Calculated properties

compound, case, theory, result
gaseous SiCl3(NEtMe), name: trichloro(ethylmethylamino)silane, ωB97M-V without VV10//ωB97X-D3(BJ), dipole moment 2.64 D
gaseous Ag(Me-amd), "name: (N,N'-dimethylacetamidinato)silver", ωB97M-V without VV10//ωB97X-D3(BJ), dipole moment 1.63 D
gaseous WF5(OiPr), -, PBE0-D3(BJ), dipole moment 5.51 D; HOMO energy -9.95 eV; calculated HOMO-LUMO gap 6.47 eV; zero-point energy 290.4 kJ/mol; standard entropy at 298 K 477 J/(mol K); harmonic wavenumber of the strongest infrared band 684 cm-1
gaseous CHF2CN, name: difluoroacetonitrile, ωB97M-V without VV10//ωB97X-D3(BJ), dipole moment 2.51 D; mean static electronic polarizability 4.64 Å³
two-atom system of uncharged Cl and Ba in free space, "μ < 0 if Ba is δ−, lowest-energy electronic solution found", scalar-relativistic r²SCAN, dipole moment (0.25 Å apart) 0.17 D; dipole moment (0.3 Å apart) 1.07 D; dipole moment (0.35 Å apart) -0.03 D; dipole moment (0.4 Å apart) -3.02 D; dipole moment (0.45 Å apart) -4.75 D; dipole moment (0.5 Å apart) -4.16 D
two-atom system of uncharged Be and Cr in free space, "μ < 0 if Cr is δ−, lowest-energy electronic solution found", scalar-relativistic r²SCAN, dipole moment (0.7 Å apart) 2.86 D; dipole moment (0.8 Å apart) 3.08 D; dipole moment (0.9 Å apart) 3.24 D; dipole moment (1 Å apart) 3.51 D; dipole moment (1.1 Å apart) 3.57 D; dipole moment (1.2 Å apart) 1.81 D
an isolated pair of neutral Te and Hg atoms, "lowest electronic state found, positive if the Hg end is positive", scalar-relativistic r²SCAN, dipole moment (1.5 Å apart) 1.45 D; dipole moment (1.6 Å apart) 1.78 D; dipole moment (1.8 Å apart) 2.30 D; dipole moment (2 Å apart) 2.76 D; dipole moment (2.2 Å apart) 3.18 D; dipole moment (2.4 Å apart) 3.50 D
gaseous MeC≡CMe, name: 2-butyne, ωB97M-V without VV10//ωB97X-D3(BJ), dipole moment 0.00 D; mean static electronic polarizability 7.46 Å³
gaseous H2O, name: water, ωB97M-V without VV10//ωB97X-D3(BJ), dipole moment 1.89 D; mean static electronic polarizability 1.37 Å³
gaseous RuCpMe(CO)2, name: dicarbonyl(cyclopentadienyl)(methyl)ruthenium, ωB97M-V without VV10//ωB97X-D3(BJ), dipole moment 3.14 D
two-atom system of uncharged Ca and Tl in free space, "μ < 0 if Tl is δ−, lowest-energy electronic solution found", scalar-relativistic r²SCAN, dipole moment (2.2 Å apart) -2.80 D; dipole moment (2.4 Å apart) -3.47 D; dipole moment (2.6 Å apart) -4.04 D; dipole moment (2.8 Å apart) -1.55 D
gaseous HfCpH3, name: (cyclopentadienyl)trihydridohafnium, ωB97M-V without VV10//ωB97X-D3(BJ), dipole moment 2.45 D
two-atom system of uncharged Rh and Pb in free space, "μ < 0 if Pb is δ−, lowest-energy electronic solution found", scalar-relativistic r²SCAN, dipole moment (0.4 Å apart) -0.47 D; dipole moment (0.45 Å apart) -3.48 D; dipole moment (0.5 Å apart) -0.71 D; dipole moment (0.6 Å apart) 2.71 D; dipole moment (0.7 Å apart) 3.00 D; dipole moment (0.8 Å apart) 2.34 D
gaseous TiCl3(SMe), -, PBE0-D3(BJ), dipole moment 2.21 D; HOMO energy -7.85 eV; calculated HOMO-LUMO gap 4.45 eV; zero-point energy 113.4 kJ/mol; standard entropy at 298 K 435 J/(mol K); harmonic wavenumber of the strongest infrared band 510 cm-1
gaseous CF2=CFCH=CH2, "name: 1,1,2-trifluoro-1,3-butadiene", ωB97M-V without VV10//ωB97X-D3(BJ), dipole moment 1.51 D; mean static electronic polarizability 8.49 Å³
an isolated pair of neutral Fe and Ni atoms, "lowest electronic state found, positive if the Ni end is positive", scalar-relativistic r²SCAN, dipole moment (1.2 Å apart) -1.78 D; dipole moment (1.3 Å apart) -0.43 D; dipole moment (1.4 Å apart) -0.56 D; dipole moment (1.5 Å apart) -0.58 D; dipole moment (1.6 Å apart) -0.55 D; dipole moment (1.8 Å apart) -0.53 D